According to r2SCAN+rVV10, KNbO2 (P63/mmc) has an E_f of -2.39 eV atom⁻¹.
At the r2SCAN level, Na1 O6 Os1 Si1 (P312) shows an E_f of -1.75 eV atom⁻¹.
According to r2SCAN+rVV10, Br9 Cs3 Lu2 (P-3m1) has an E_f of -2.12 eV atom⁻¹.
According to r2SCAN+rVV10, Ag3 Cl1 Cr1 O4 (P4/nmm) has an E_f of -1.06 eV atom⁻¹.
At the r2SCAN level, Fe1 Ga1 Ge2 Mn1 (P3m1) shows an E_f of 0.01 eV atom⁻¹.
At the PBE+U level, trivanadium heptaoxide (P6_3/m) shows an E_f of -2.35 eV atom⁻¹. Experiment gives V3O7 (C2/c) a formation enthalpy of -2327.9 kJ/mol (298 K).
According to r2SCAN+rVV10, CsCo2S2 (I4/mmm) has an E_f of -0.75 eV atom⁻¹.
According to r2SCAN+rVV10, Br2 In1 K1 (Cmcm) has an E_f of -1.34 eV atom⁻¹.
According to r2SCAN+U+rVV10, cobaltous oxide (C2/m) has an E_f of -1.12 eV atom⁻¹. When CoO (cubic, Fm-3m) is measured, the formation enthalpy is -239.3 kJ/mol (298 K).
At the PBEsol level, LuRuCdH6 (R3m) shows an E_f of -0.31 eV atom⁻¹.
At the r2SCAN level, Ge1 Ni1 U1 (Pnma) shows an E_f of -0.52 eV atom⁻¹.
According to r2SCAN, LiMgN (P3m1) has an E_f of -0.75 eV atom⁻¹.
At the r2SCAN level, Li1 Mn2 P2 (I4/mmm) shows an E_f of -0.59 eV atom⁻¹.
At the r2SCANh level, lead(II) titanate (R-3) shows an E_f of -2.54 eV atom⁻¹. In the lab, PbTiO3 (tetragonal, P4mm) shows a formation enthalpy of -1145.2 kJ/mol (298 K).
At the r2SCAN level, Ba1 Bi1 Sb1 (P2_1/m) shows an E_f of -0.84 eV atom⁻¹.
According to HSE06, Li2 Na1 Sb2 Y1 (P6_3/mmc) has an E_f of -0.84 eV atom⁻¹.